With RPBE//rev-vdW-DF2, we obtain for the reaction Ru(dmbd)(CO)3* → Ru(CH3C(CH2)C(CH2)CH2)(CO)3* + H* on Ru(10-15) precovered with 11.8 H per nm² (1.69 nm² cell, dmbd: 2,3-dimethylbutadiene) (remark: the clean surface was searched harder than the layer; it binds differently on the clean surface) a ΔEa,app (covered − clean), with gas-phase reference states of 3.63 eV.
Calculations on SiH3N(CH3)2* dissociation to N(CH3)2* and SiH3* on the Si-terminated NiSi2(111) surface at a precoverage of 15.6 Ni nm⁻² (1.15 nm² cell) with RPBE//rev-vdW-DF2 (remark: it binds differently on the clean surface; the clean surface's value is doubtful) yield a ΔEa,app (covered − clean), with gas-phase reference states of -0.49 eV.
Calculations on chlorine transfer to the surface (WCl6* → WCl5* + Cl*) on tetragonal WSi2(112) with Si termination and an initial Cl adatom density of 6.4 nm⁻² (1.24 nm² cell) with RPBE//rev-vdW-DF2 (remark: the layer has a lower arrangement that the search missed; the barrier may be too high, as the path starts above the reactants' lowest state; the surface itself rearranges; the layer rearranges into a higher form than its reference, and a lower one may exist; may include a further rebuilding of the surface; it binds differently on the clean surface) yield a ΔEa,app (covered − clean), with gas-phase reference states of 2.73 eV.
With rev-vdW-DF2, we obtain for the SiH2I2* → SiH2I* + I* elementary reaction on Si-terminated NbSi2 ((10-12) facet) with an I precoverage of 5.2 per nm² (1.53 nm² cell) (remark: this method missed its lab check on clean surfaces' barriers; a lower path, on which other bonds change too, may exist; it binds differently on the clean surface) a ΔEa,app (covered − clean), with gas-phase reference states of 1.93 eV.